{"formula": "CsKPtCl3Br3", "sg": "R3m", "case": "(11-20) surface, 15.0 Å film", "xc": "HSEsol", "CBM depth below vacuum [eV]": 4.76}
{"formula": "ZrSe2 (zirconium(IV) selenide)", "case": "sheet", "xc": "DFT-PBEsol", "CBM depth below vacuum [eV]": 5.20}
{"formula": "2H-SiC", "sg": "P63mc", "case": "(10-10) surface, 10.7 Å film, hydrogen-capped", "xc": "DFT-PBE", "CBM depth below vacuum [eV]": 2.19}
{"formula": "FeOCl (iron(III) oxychloride)", "sg": "Pmmn", "xc": "optB88-vdW", "remark": "not the ground state", "DOS within ~0.2 eV of E_F [states/eV per atom]": 0.956, "degree of spin polarisation around E_F [%]": -39.62, "largest local magnetic moment (spin contribution) [μ_B]": 3.541}